Computed values

When unstrained BaO (NaCl type, Fm-3m) is measured, the smallest direct gap is 3.98 eV (single crystal, 2 K, direct gap at X point). With DFT-HSE06, we obtain for BaO (space group No. 129) (same cell size and shape as PbO) a calculated direct gap E_g,dir of 3.560 eV.

With DFT (LDA), we obtain for InGa3O6 (space group R-3) (R-3 order with 12% unlike pairs) (remark: doubtful: it includes the strain energy of another functional's geometry) a ΔE_f of -2.11 eV per atom.

With PBE+U, we obtain for RbTbVO4 (space group Pbcm) a ΔE_f of -2.94 eV per atom.

Calculations on ScNaH2F2 (space group No. 160) with revTPSS (remark: doubtful: it includes the strain energy of another functional's geometry) yield a ΔE_f of -1.92 eV per atom.